Computed values

According to DFT (r2SCAN), interstitial H near the interface of Al2O3 on In0.5Ga0.5As(110) (8.0 Å into the In0.5Ga0.5As from interface 2, the lower (110) face of In0.5Ga0.5As against Al2O3, bonded to 1 As at charge +1, bonded to 1 Ga at charge -1) (remark: one site in one model; one charge is only metastable; its depth differs with its charge; the same calculation in HSE06 missed its lab check) has a transition level above valence band of In0.5Ga0.5As (+1/0) of 0.81 eV and a transition level above valence band of In0.5Ga0.5As (+1/-1) of 0.44 eV.

According to r2SCAN+rVV10, the etch step (*N)2(*NH)SiF + HF(g) + HF(g) → (*N)(*NH)SiF2 + *NH + HF(g) (HF breaking the Si-N back bond (to *N), with a second HF as the proton's relay) on β-Si3N4(0001) with 6.0 F and 6.0 NH per nm² (1.50 nm² cell) (remark: the product has a lower form) has a change in the cell's outward dipole (after the step, with any gaseous product gone, from the surface before the step) of 0.01 e Å.